Calculated properties

| formula | case | theory | remark | result |
|---|---|---|---|---|
| a-InGaZnO (In:Ga:Zn = 5:1:6) | In atom (with a share of the trapped electrons; neighbours O at 2.10, 2.12 and 2.15 Å; nearest metal Zn at 2.91 Å; 3.0 Å from the defect) at interstitial H (charge -1; as a hydroxyl; nearest metals In at 2.5 Å, In at 2.6 Å, Zn at 2.6 Å, Zn at 2.7 Å and In at 2.9 Å) | HSE06 ΔSCF on r2SCAN geometries | not checked against measurements; a learned potential made the glass; it may ionize in a larger cell; metals trap two of the electrons, and in HSE06 such forms are almost never as stable as charge +1; includes a lasting rearrangement of the glass; without the cell's charged background, about 0.2 eV higher per unit of positive charge | ΔEB(In 3d) with respect to the pristine-film In average -0.37 eV |
| In2O3 (amorphous) | In atom (with a share of the trapped electrons; neighbours O at 2.11, 2.20, 2.21 and 2.22 Å; nearest metal In at 3.11 Å; 1.69 Å from the defect) at an O vacancy (charge 0; the missing O was bonded to 3 In; nearest metals In at 1.7 Å, In at 2.0 Å, In at 2.6 Å, In at 3.8 Å and In at 3.8 Å) | r2SCAN ΔSCF | not checked against measurements; a learned potential made the glass; it may ionize in a larger cell | ΔEB(In 3d) with respect to the pristine-film In average -0.25 eV |
| reduced-density amorphous InGaZnO4 (ρ = 4.75 g cm⁻³) | In atom (with a share of the trapped electrons; neighbours O at 2.01, 2.18 and 2.21 Å; nearest metal In at 2.77 Å; 2.19 Å from the defect) at an O vacancy (charge 0; the missing O was bonded to 2 In and 1 Zn; nearest metals In at 2.1 Å, In at 2.2 Å, Zn at 2.5 Å, Zn at 2.8 Å and Zn at 3.6 Å) | LAK ΔSCF on r2SCAN geometries | not checked against measurements; a learned potential made the glass | ΔEB(In 3d) with respect to the pristine-film In average 0.07 eV |
| a-InGaZnO (In:Ga:Zn = 4:2:3) | metal atom (of those within 4 Å) whose 1s level changes most at interstitial H (charge +1) | HSE06 ΔSCF on r2SCAN geometries | not checked against measurements; a learned potential made the glass; without the cell's charged background, about 0.2 eV higher per unit of positive charge; some sites aren't minima in HSE06; some sites include a lasting rearrangement of the glass | In 3d ⟨ΔEb⟩ over 9 In sites (zero at the mean In binding energy of the film without defects) 0.16 eV; In 3d CLS (min. of 9 In sites, site BE minus average In BE in the defect-free film) -0.43 eV; In 3d binding energy minus its mean over In atoms in the defect-free film, highest of 9 sites where the atom in question is In 0.42 eV; mean In 3d core-level binding-energy shift over the 5 sites bonded to 5 O (relative to the In mean in the defect-free film) 0.16 eV; mean In 3d core-level binding-energy shift over the 3 sites bonded to 6 O (relative to the In mean in the defect-free film) 0.07 eV |
| amorphous Al2O3 on amorphous InGaZnO4 | In atom (bonded to 6 O at 2.07 to 2.36 Å; 2.8 Å from the defect's centre; 0.5 Å into the amorphous Al2O3 from the interface) at an O vacancy with added N (charge +3; spin moment 2 μB; 2.2 Å into the amorphous Al2O3 from the interface) in a stack | r2SCAN ΔSCF on HSE06 geometries | atoms' shifts narrowly missed their lab check; one small model of the interface; the mean of any spin-split line; includes a wider rearrangement of the stack; atoms move off their sites; the band offset between the layers probably has the wrong sign | In 3d XPS peak shift toward higher binding energy from the average position inside the amorphous InGaZnO4 before the defect is introduced 1.32 eV |
| a-InGaZnO (In:Ga:Zn = 1:1:4) | In atom (neighbours O at 2.13, 2.19, 2.21 and 2.33 Å; H at 1.80 Å; nearest metal Zn at 3.07 Å; 1.8 Å from the defect) at interstitial H (charge -1; as H on metal; nearest metals In at 1.8 Å, In at 2.0 Å, Zn at 3.0 Å, Zn at 3.0 Å and Zn at 3.2 Å) | LAK ΔSCF on r2SCAN geometries | not checked against measurements; a learned potential made the glass; usually not the lowest form at this charge; includes a lasting rearrangement of the glass; without the cell's charged background, about 0.2 eV higher per unit of positive charge | ΔEB(In 3d) with respect to the pristine-film In average 0.26 eV |
| a-InGaZnO (In:Ga:Zn = 10:1:1) | nearest metal to an H on metal at an O vacancy holding one H (charge +1) | HSE06 ΔSCF on r2SCAN geometries | not checked against measurements; a learned potential made the glass; without the cell's charged background, about 0.2 eV higher per unit of positive charge | In 3d ⟨ΔEb⟩ over 11 In sites (zero at the mean In binding energy of the film without defects) 0.33 eV; In 3d CLS (min. of 11 In sites, site BE minus average In BE in the defect-free film) 0.14 eV; In 3d binding energy minus its mean over In atoms in the defect-free film, highest of 11 sites where the atom in question is In 0.69 eV; ΔEB(In 3d) averaged over the 7 sites with a first coordination shell of 4 O and 1 H, measured from the mean In value in the film without defects 0.25 eV; ΔEB(In 3d) averaged over the 3 sites with a first coordination shell of 5 O and 1 H, measured from the mean In value in the film without defects 0.38 eV |
| amorphous In-Ga oxide (In:Ga = 3:1) | In atom (neighbours O at 2.08, 2.11, 2.19, 2.23, 2.46 and 2.48 Å; nearest metal Ga at 3.17 Å; 2.74 Å from the defect) at interstitial H (charge +1; as a hydroxyl; nearest metals In at 2.7 Å, In at 2.8 Å, In at 2.8 Å, In at 3.0 Å and In at 3.0 Å) | HSE06 ΔSCF on r2SCAN geometries | not checked against measurements; a learned potential made the glass; includes a lasting rearrangement of the glass; without the cell's charged background, about 0.2 eV higher per unit of positive charge | ΔEB(In 3d) with respect to the pristine-film In average 0.51 eV |